Simulation summary

crystal & symmetry & theory & result \\
\hline
Ga2Si2O7 & P21/c & the study of doping limits (r²SCAN, against HSE06's band edges) & n-type doping limit below the conduction-band bottom 0.50 eV; p-type doping limit above the valence-band top 1.33 eV \\
RbCu$_{2}$TaSe$_{4}$ & Ama2, #40 & the study of doping limits (r²SCAN+rVV10, against HSE06's band edges) & n-type doping limit below the conduction-band bottom 0.77 eV; p-type doping limit above the valence-band top -0.34 eV; higher doping limit 0.77 eV \\
Ba$_{3}$Cu$_{2}$ScInO$_{5}$Te$_{2}$ & Cmce, #64 & the study of doping limits (r²SCAN, against HSE06's band edges) & n-type doping limit below the conduction-band bottom 1.23 eV \\
rock-salt strontium sulfide & - & the study of doping limits (r²SCAN+rVV10, against HSE06's band edges) & n-type doping limit below the conduction-band bottom -1.50 eV; p-type doping limit above the valence-band top -0.48 eV \\
Zr$_{6}$O$_{11}$ & Pmm2, #25 & the study of doping limits (r²SCAN, against HSE06's band edges) & n-type doping limit below the conduction-band bottom 1.22 eV \\
SnGe$_{7}$ & P$\bar{4}$3m, #215 & the study of doping limits (r²SCAN+rVV10, against HSE06's band edges) & n-type doping limit below the conduction-band bottom -0.76 eV \\
Ag2CdGeTeSe3 & Cm & the study of doping limits (r²SCAN+rVV10, against HSE06's band edges) & n-type doping limit below the conduction-band bottom 0.13 eV; p-type doping limit above the valence-band top 0.05 eV \\
Mg4Te3S & Pmm2 & the study of doping limits (r²SCAN+rVV10, against HSE06's band edges) & n-type doping limit below the conduction-band bottom -0.47 eV; p-type doping limit above the valence-band top 0.14 eV; higher doping limit 0.14 eV \\
K$_{3}$BiO$_{3}$ & I$\bar{4}$3m, #217 & the study of doping limits (r²SCAN, against HSE06's band edges) & n-type doping limit below the conduction-band bottom 0.41 eV \\
MgAuScO$_{3}$ & R$\bar{3}$m, #166 & the study of doping limits (r²SCAN, against HSE06's band edges) & n-type doping limit below the conduction-band bottom 2.88 eV; p-type doping limit above the valence-band top -0.75 eV \\
MgZn$_{3}$TeS$_{3}$ & Cm, #8 & the study of doping limits (r²SCAN+rVV10, against HSE06's band edges) & n-type doping limit below the conduction-band bottom 0.16 eV; p-type doping limit above the valence-band top 0.06 eV \\
Ca3SSeTe & No. 186 & the study of doping limits (r²SCAN+rVV10, against HSE06's band edges) & n-type doping limit below the conduction-band bottom -1.06 eV; p-type doping limit above the valence-band top -0.70 eV; higher doping limit -0.70 eV \\